First-principles data

compound  symmetry  case  theory  remark  result
β-LiPb(110)  Pm3̄m  14.9 Å film  PBE+D3  doubtful: it includes the strain energy of another functional's geometry  surface energy γ 0.7 J m⁻²
CdGeI₄  Pm  freestanding sheet, 1 layer  vdW-DF-C09  -  valence band maximum below the vacuum level 5.9 eV
Ta₃GeSi₅  C2  -  GGA-PBE  -  E_form -0.4 eV/atom
KAg₂SbTe₄(100)  I4̄2m  18.3 Å film  RPBE  doubtful: it includes the strain energy of another functional's geometry  surface energy γ 0.1 J m⁻²
C49 TiSi₂(001)  -  3.6 Å film  r²SCAN  doubtful: it includes the strain energy of another functional's geometry  surface energy γ 1.8 J m⁻²
GeSb₂Se₄  R3m  -  HSE  doubtful: the step to a band edge, which was taken from another method's bands, may not hold here  calculated bandgap 0.3 eV
Hf₃WO₈(100)  Cmmm  6.8 Å film  DFT-LDA  -  near-Fermi-level density of states (DOS, window half-width ≈ 0.2 eV) 0.420 states/eV per atom
BAs  P6₃/mmc  freestanding sheet, 1 layer  rev-vdW-DF2  -  hole effective mass (harmonic mean over directions) 0.157 mₑ
HfZrSnSe₆  P312  -  PET-OMat-S+D3(BJ) (machine-learned potential)  without LO-TO splitting  maximum zone-center phonon frequency (no LO-TO splitting) 236 1/cm
MgNi₂AgGe₂(100)  Pmn2₁  4.0 Å film  GGA-PBE  -  workfunction 4.1 eV
YLuAsBi(112̄0)  R3m  6.3 Å film  GGA-PBE  -  average nearest-neighbor distance 2.902 angstrom; geometric slab thickness excluding atomic radii 4.934 angstrom; shortest interatomic contact 2.790 angstrom
Si₆C₅Ge  P1  As(Ge) defect, 1 in 4  r²SCAN  -  near-Fermi-level density of states (DOS, window half-width ≈ 0.4 eV) 0.093 states/eV per atom
NbWTe₂S₂  -  freestanding sheet  MACE-MPA-0 (machine-learned potential)  -  enthalpy of mixing from the two-dimensional end members NbWS₄ and NbWTe₄ of the same structure type 8.816 meV atom⁻¹
ordered TiSe₀.₅S₀.₅(100)  Imm2  4.9 Å film  rVV10  doubtful: it includes the strain energy of another functional's geometry  surface energy γ 1.3 J m⁻²
4H-Ge  P6₃/mmc  v(Ge)⁰ defect (site 1 of 2), 32-atom cell, from the pure elements  Tersoff (force field)  -  E_form 3.6 eV
Co₃Al₄(001)  C2/m  4.5 Å film  GGA-PBEsol  -  average nearest-neighbor distance 2.356 angstrom; geometric slab thickness excluding atomic radii 2.941 angstrom; shortest interatomic contact 2.351 angstrom
MgLaAuAl(110)  F4̄3m  12.7 Å film  revPBE  -  workfunction 3.0 eV
α-quartz GeO₂(0001)  -  9.6 Å film  rigid-ion Morse (force field)  -  surface energy γ 1.2 J m⁻²
In2GaAl2Sb5  Imm2  Sn substituting for Sb (next to 2 Al and 2 Ga), 10% Sn  r²SCAN  -  lattice parameter along the a axis 4.451 angstrom; b lattice parameter 22.38 angstrom; c-axis length 6.334 angstrom; mean dopant–neighbour distance over the 4 closest atoms 2.660 angstrom; change in average atomic volume 0.011 %
TiTa₃Al₂C₂  P3m1  N(C) defect (next to 6 Ta), 1 in 8  MACE-MPA-0 (machine-learned potential)  -  substitution energy -0.3 eV
Zr₂SnPtS₈  C2/m  -  GFN1-xTB (tight binding)  doubtful: it relaxed to a cell whose proportions differ from the given one's by over 8%  mean atomic volume 19 Å³/atom
Cu2Sb-type MnAlGe(100)  P4/nmm  7.7 Å film  DFT-LDA  doubtful: it includes the strain energy of another functional's geometry  surface energy γ 1.7 J m⁻²
CuGaSeTe  Cc  -  GGA-PBE  doubtful: the gap is so narrow that the bands may be inverted  effective mass of electrons 0.03 mₑ
YNbO4  P2/c  (001) surface, 5.3 Å film  GGA-PBE  -  valence band maximum below the vacuum level 7.0 eV